* TaWMo2C4 (space group P3m1), (11-20) surface, 5.8 Å film: PET-OMat-S (machine-learned potential) γ_surf 3.23 J/m²